First-principles data

- Zn₃SiSe in P3m1, 2D form, 3L: r²SCAN+D3(BJ) cleavage energy 0.42 J m⁻²